First-principles data

1. monoclinic ZrO2, Ge dopant on a Zr site, net spin 1 μB at charge -1 and 0 μB at charge -2: HISS (remark: one charge is never the lowest (negative U); this method missed its lab check) transition level above valence band (-1/-2) 4.17 eV, transition level below conduction band (-1/-2) 1.97 eV
2. amorphous Al2O3 surface with an OH density of 7.2 nm⁻², reaction O-H* + MoCp2H2 → O-MoH2(C5H5)* + CpH (MoCp2H2 = bis(cyclopentadienyl)dihydridomolybdenum) at a full inhibitor layer of aniline (bound by aniline + OH* → C6H6N* + H2O; 4.5 per nm²), less one molecule per cell,, 1.11 nm² cell, gas at 10 Pa: transition-state theory on rev-vdW-DF2//r²SCAN+rVV10 (remark: not checked against measurements; from a constrained structure, not a true saddle; one patch of a glass that a learned potential made; the final products' energy is unknown; the slab has a lower form; with estimated vibrations) log10 of the net rate per site in s⁻¹, ignoring competing reactions (150 °C) -66.9, log10 of the net rate per site in s⁻¹, ignoring competing reactions (250 °C) -54.3, log10 of the net rate per site in s⁻¹, ignoring competing reactions (350 °C) -45.7
3. clean Ru(0001), C atom (bonded to H, 2 C and Ru; one of 5 alike) of intact adsorbed Ru(EtCp)2, coverage 0.99 per nm²: PBEsol ΔSCF on r²SCAN+rVV10 geometries (remark: not checked against measurements; at best metastable, as a reacted form is lower; the hole is probably overscreened in this small cell; a charge-transfer final state, so the main line may lie higher) core-level C 1s binding-energy shift (relative to C bonded to H, 2 C and Ru in gaseous Ru(EtCp)2, 1.43, 1.43 and 2.18 Å from its heavy neighbours, after adding the adsorbate-free surface's work function) 0.43 eV
4. gaseous Hf(iPr)3, name: triisopropylhafnium: ωB97M-V//ωB97X-D3(BJ) (remark: not checked against measurements) adiabatic ionization energy (the cation is rearranged) 4.86 eV
5. an extra Ir atom in organosilicate glass (SiCOH) with two methyl groups to three Si, charge +2, Fermi level at mid-gap, mean over cells' lowest sites: r²SCAN+rVV10 on r²SCAN geometries (remark: not checked against measurements; the glass is a bond-switching model) solution energy (against bulk Ir) 7.90 eV, solution energy (against a free Ir atom) 0.33 eV
6. α-AlF3(01-12) at its fivefold site, reaction AlCl2* + F* → Al vacancy + AlFCl2(g) at a top Al atom (originally bonded to 5 F), 1.92 nm² cell: RPBE//r²SCAN+rVV10 (remark: not checked against measurements; a state may be metastable) desorption energy of the etch product 1.74 eV
7. α-cristobalite SiO2(101) surface with 4.9 single silanol groups per nm², surface O atom (bonded to H and Si, and to Hf of the adsorbate; level with the adsorbate-free surface's top heavy atom) beside reacted Hf(OiPr)4 (turned into C12H29HfO4 (with H from the slab, on O)), coverage 0.61 per nm²: HSE06 ΔSCF on r²SCAN+rVV10 geometries (remark: its lab check passed, but had no case like this; other products may be lower) core-level O 1s binding energy (from the vacuum level of the adsorbate-free surface, calibrated to one measured line) 538.81 eV, core-level O 1s binding-energy shift (relative to the substrate's own line) 0.86 eV
8. gaseous WCl(OH), name: chloro(hydroxo)tungsten: PBE0-D3(BJ)//ωB97X-D3(BJ) (remark: the singlet is spin-contaminated, so the true gap is probably about twice this; a ground state's spin is unsure) electronic energy of the singlet relative to the triplet 0.24 eV
9. clean (111) surface of silicon in its 2×2 adatom reconstruction, reaction B2H6(g) → BH3* + BH3(g) (dissociative adsorption; one BH3 stays on the Si rest atom) at an adatom and the nearest rest atom (bare Si and bare Si), 1.54 nm² cell: r²SCAN+rVV10 zero-point correction to the adsorption energy before reaction 0.03 eV, zero-point correction to the reaction energy (from the separated reactants to the separated products) -0.22 eV
10. the gas-phase dissociative electron attachment e⁻ + GeCl3Br → GeCl2Br + Cl⁻: B2GP-PLYP-D3(BJ)//ωB97X-D3(BJ) (remark: not checked against measurements) thermochemical threshold energy at 0 K 0.20 eV
11. Mg + P system (two neutral atoms in free space), lowest electronic state found, head-on collision, by centre-of-mass energy: scalar-relativistic MP2 (remark: not checked against measurements) distance of closest approach (at 3 eV) 1.737 Å, distance of closest approach (at 10 eV) 1.472 Å, distance of closest approach (at 30 eV) 1.136 Å, distance of closest approach (at 100 eV) 0.816 Å, distance of closest approach (at 300 eV) 0.597 Å, distance of closest approach (at 1000 eV) 0.3769 Å
12. Rh at an Ir site in a-Ir45Ta55, mean over sites: DFT-r2SCAN (remark: a learned potential made the glass) Bader charge of Rh -0.86 e, Bader volume of Rh 16.9 Å³, magnetic moment of Rh 0.0 μB, distance from Rh to its nearest atom 2.62 Å
13. amorphous Si3N4 with 4.3 NH2 and 4.3 NH per nm², RuO4 adsorbed on a full inhibitor layer of acetylacetone (enol) (bound by Hacac + NH2* → C5H7O2* + NH3; 3.4 per nm²), 1.16 nm² cell, gas at 10 Pa: transition-state theory on HSE06-D3(BJ)//r²SCAN+rVV10 (remark: not checked against measurements; one patch of a glass that a learned potential made; the slab has a lower form; with estimated vibrations) log10 of the equilibrium fractional coverage by the intact molecule, ignoring reactions (250 °C) -8.3
14. single Si adatom on the mixed Si/Zr-terminated C49-ZrSi2(001) surface, ideal cut: r²SCAN + transition-state theory with r²SCAN vibrations (remark: this method missed its lab check on pure metals' adatoms; uses lower magnetic states in which it wasn't relaxed; this ideal face wouldn't be stable in equilibrium) log10 of the defect's own diffusion coefficient in cm²/s at 300 °C (along [100]) -6.0
15. amorphous In-Ga-Zn oxide (In:Ga:Zn = 2:3:1), O atom (of a hydroxyl; neighbours Ga at 2.02 Å (which has 5 O), Ga at 2.06 Å (5 O), Zn at 2.06 Å (5 O); H at 0.985 Å; 0.98 Å from the defect) at interstitial H (charge +1; as a hydroxyl; nearest metals Ga at 2.6 Å, Zn at 2.6 Å, Ga at 2.6 Å, Ga at 2.9 Å and Ga at 3.3 Å): r²SCAN ΔSCF (remark: a learned potential made the glass; without the cell's charged background, about 0.2 eV higher per unit of positive charge) core-level O 1s binding-energy shift (relative to its element's mean in the defect-free film) 1.55 eV
16. amorphous Ga-Zn-O with Ga:Zn = 1:1, O atom (bonded to 2 Ga and 1 Zn; 2.66 Å from the defect) at interstitial H (charge +1; as a hydroxyl; nearest metals Ga at 2.3 Å, Zn at 2.3 Å, Ga at 2.4 Å, Ga at 2.6 Å and Zn at 2.8 Å): HSE06 on r²SCAN geometries (remark: such values missed their lab check; a learned potential made the glass) quadrupole coupling C_Q of ¹⁷O 6.04 MHz
17. NH2O⁻-induced rupture of the Si–C bond of Si(OH)3-CH2SiH3 (a molecular model of SiC or SiCO) in aqueous media, 3 further explicit waters, etchant at 1 mol/L, associative path: PBE0-D3(BJ)/SMD//B3LYP-D4 (remark: this method missed its lab check) Gibbs energy of the reactant complex relative to the separated reactants (25 °C) -27.6 kJ/mol, Gibbs energy of the first transition state relative to the separated reactants (Si-O forms, 25 °C) 23.2 kJ/mol, Gibbs energy of the intermediate relative to the separated reactants (adduct, 25 °C) 17.8 kJ/mol, Gibbs energy of the second transition state relative to the separated reactants (Si-C breaks and H transfer, 25 °C) 105.6 kJ/mol, Gibbs energy of the product complex relative to the separated reactants (25 °C) -79.8 kJ/mol
18. the transition state of the gas-phase reaction HfCp2Cl2 + Si(OH)(CH3)(OSiH3)2 → Hf(OSi(CH3)(OSiH3)2)CpCl2 + CpH, singlet path; second reactant: a molecular model of a silanol beside a methyl; surface modeled: a low-k organosilicate: ωB97X-D3(BJ) Hf-C distance (breaking bond) 2.57 Å, Hf-C Mayer bond order (breaking bond) 0.73, H-O distance (breaking bond) 1.28 Å, H-O Mayer bond order (breaking bond) 0.30, Hf-O distance (forming bond) 2.09 Å, Hf-O Mayer bond order (forming bond) 0.64
19. WSi2 (C11b), (112)[1-10] symmetric tilt GB, Ti on Si site, one solute atom per 0.82 nm²: RPBE (remark: not checked against measurements) Rice-Wang change in the work of separation per solute atom (negative if embrittling) (solute at its most stable site on either fracture surface) 0.42 eV
20. c-BN, Mg dopant on a B site, charge -1, no free-carrier scattering, 1e20 defects/cm³: HSE06 (partly with r²SCAN force constants) + T-matrix and Boltzmann transport (remark: the same calculation in r2SCAN missed its lab check on dopants that give free carriers; the defect's scattering is probably a little low) mean phonon-defect scattering rate (3 THz) 0.21 ns⁻¹, mean phonon-defect scattering rate (4 THz) 0.77 ns⁻¹, mean phonon-defect scattering rate (6 THz) 7.1 ns⁻¹, mean phonon-defect scattering rate (8 THz) 94 ns⁻¹, mean phonon-defect scattering rate (12 THz) 150 ns⁻¹, mean phonon-defect scattering rate (16 THz) 110 ns⁻¹
21. amorphous oxide with a metal composition of In:Ga:Zn = 3:1:2, Zn atom (bonded to 4 O; 3.20 Å from the defect) at interstitial H (charge -1; as H on metal; nearest metals Zn at 1.7 Å, In at 1.9 Å, In at 2.8 Å, Zn at 3.0 Å and Zn at 3.2 Å): DFT-r2SCAN (remark: not checked against measurements; a learned potential made the glass; usually not the lowest form at this charge; includes a lasting rearrangement of the glass; without the cell's charged background, about 0.2 eV higher per unit of positive charge; with the core hole its sign may differ) initial-state Zn 1s binding-energy shift (relative to its element's mean in the defect-free film) -0.10 eV, initial-state Zn 1s binding-energy shift (relative to the same atom without the defect) 0.02 eV
22. gaseous CF3CH=CHCF3, name: (E)-1,1,1,4,4,4-hexafluoro-2-butene: ωB97M-V//ωB97X-D3(BJ) C 2p share of the orbital emptied by vertical ionization 85 %, F 2p share of the orbital emptied by vertical ionization 10 %, share of the orbital emptied by vertical ionization that lies outside the free atoms' occupied shells 5 %, root-mean-square radius of the orbital emptied by vertical ionization 1.4 Å
23. breaking of the Si-O bond in a cluster model of SiO2, Si(OH)3-OSi(OH)3, on reaction with F⁻ in the aqueous phase, 1 further explicit water, etchant at 1 mol/L, associative path: ωB97M-V/C-PCM//B3LYP-D4 (remark: this method missed its lab check; with so few waters the separated reactants lie too high, so the etchant seems too reactive) Gibbs energy of the reactant complex relative to the separated reactants (25 °C) -42.5 kJ/mol, Gibbs energy of the first transition state relative to the separated reactants (Si-F forms, 25 °C) -8.7 kJ/mol, Gibbs energy of the intermediate relative to the separated reactants (adduct, 25 °C) -29.7 kJ/mol, Gibbs energy of the second transition state relative to the separated reactants (Si-O breaks, 25 °C) 7.6 kJ/mol, Gibbs energy of the product complex relative to the separated reactants (25 °C) -12.0 kJ/mol
24. Al3Ni (space group #62), Al monovacancy, site of multiplicity 8 and symmetry 1: DFT-r2SCAN relaxation volume (128-site supercell) -4.1 Å³
25. gas-phase reaction HfI4 + SiH(NH2)3 → HfHI3 + SiI(NH2)3, second reactant: a molecular model of a hydride on nitride; surface modeled: silicon nitride: ωB97M-V//ωB97X-D3(BJ) (remark: not checked against measurements) reaction enthalpy at 298 K 87.4 kJ/mol, Gibbs energy of reaction at 100 °C and 1 bar 78.1 kJ/mol, Gibbs energy of reaction at 200 °C and 1 bar 74.8 kJ/mol, Gibbs energy of reaction at 300 °C and 1 bar 71.2 kJ/mol, Gibbs energy of reaction at 400 °C and 1 bar 67.5 kJ/mol
26. gas-phase reaction Sb(OEt)3 + H2O → Sb(OH)(OEt)2 + EtOH: r²SCAN-D4//PBE0-D3(BJ) (remark: not checked against measurements) reaction enthalpy at 298 K 0.6 kJ/mol
27. amorphous HfO2 surface with an OH density of 6.7 nm⁻², reaction O-H* + Ru(PhEt)(Et-chd) → O-Ru(PhEt)(Et-chd·H)* (Ru(PhEt)(Et-chd) = (1-ethyl-1,4-cyclohexadiene)(ethylbenzene)ruthenium), 1.19 nm² cell: rev-vdW-DF2//r²SCAN+rVV10 (remark: not checked against measurements; a structure isn't fully relaxed; one patch of a glass that a learned potential made) reaction energy (from the separated reactants to the adsorbed products) -0.68 eV
28. Sc3As2 (space group #62), r2SCAN structure, axes b < a < c: LAK + Boltzmann transport with a constant mean free path (remark: the same calculation in r2SCAN missed its lab check; the mean Hall coefficient's sign depends on the scattering that is assumed; so anisotropic that a polycrystal's value can lie far from the mean) ordinary weak-field Hall coefficient at 295 K (negative if electron-like) (field along a) -3.06 ×10⁻¹⁰ m³/C, ordinary weak-field Hall coefficient at 295 K (negative if electron-like) (field along b) 5.94 ×10⁻¹⁰ m³/C, ordinary weak-field Hall coefficient at 295 K (negative if electron-like) (field along c) -4.62 ×10⁻¹⁰ m³/C, ordinary weak-field Hall coefficient at 295 K (negative if electron-like) (averaged over directions) -0.578 ×10⁻¹⁰ m³/C
29. amorphous InGaZnO4 with 6.9 OH per nm², Cl atom (in Cl3HOTa; bonded to Ta; accepting an H bond from O; one of 2 alike) of the adsorbed product of the step O-TaCl4* + H2O → O-TaCl3(OH)* + HCl (earlier: TaCl5 binds at O-H and loses Cl as HCl), coverage 0.86 per nm²: r²SCAN+rVV10 (remark: one small patch, and a learned potential made the glass; the surface is metastable, as it has a lower form; the product may have lower forms) bond length Cl-Ta 2.47 Å, hydrogen-bond length from H to its acceptor (accepted from O) 2.17 Å, height above the adsorbate-free surface's top heavy atom 1.1 Å
30. H + Ba system (two neutral atoms in free space), lowest electronic state found, relative to the separate atoms: scalar-relativistic ωB97M-V (remark: not checked against measurements) interaction energy (1.2 Å apart) 6.540 eV, interaction energy (1.3 Å apart) 3.981 eV, interaction energy (1.4 Å apart) 2.157 eV, interaction energy (1.5 Å apart) 0.834 eV, interaction energy (1.6 Å apart) -0.131 eV, interaction energy (1.8 Å apart) -1.329 eV
31. gas-phase negative ion formation via e⁻ + SeO2Cl → SeO2 + Cl⁻: r²SCAN-D4//ωB97X-D3(BJ) (remark: not checked against measurements) thermochemical threshold energy at 0 K -2.63 eV
32. a Si dangling bond (backed by three Si) near the interface of ZrO2/SiO2 on Si(001), 0.7 Å into the Si from interface 4, the lower (001) face of Si against SiO2, Fermi level at the VBM of Si, against H2 molecules: DFT-r2SCAN (remark: one site in one model; not checked against measurements) formation energy from the H-passivated site (charge 0) 0.98 eV, formation energy from the H-passivated site (charge -1) 1.52 eV